Computed values

- Dy2Tm3Pd2Tl (space group I-42m, No. 121): r2SCAN meta-GGA formation energy from the elements -0.65 eV/atom
- Pd8Sb (space group I4/mmm, No. 139): r2SCAN meta-GGA calculated Eg 0.00 eV
- chromium(III) oxychloride (space group Pmmn, No. 59), compare: mixture: DFT (PBEsol) volume V from the PBE functional revised for solids (PBEsol) 16.49 Å^3/atom, E_form at the PBEsol level -1.599 eV/atom, maximum atomic moment m_max at the PBEsol level 2.38 μ_B; vs experiment: formation enthalpy -139 kcal/mol
- Li2PdSi3 (space group P63/mmc): r2SCAN meta-GGA net spin moment 0.00 μB per atom
- ReAl (space group P4/nmm, No. 129): DFT (PBE) V/N 14.4 Å^3/atom
- ZnSe doped to 10^15.87 cm⁻³ with nitrogen and grown at 1000 °C with the anion chemical potential a fraction 0.45 of the way from the anion-poor to the anion-rich limit: HSE (33% exact exchange) acceptor ionization energy EA 0.0820 eV
- orthorhombic yttrium orthoaluminate: r2SCAN meta-GGA net spin moment 0.00 μB per atom
- NbIO6 (space group R-3, No. 148): r2SCAN meta-GGA net spin moment 0.00 μB per atom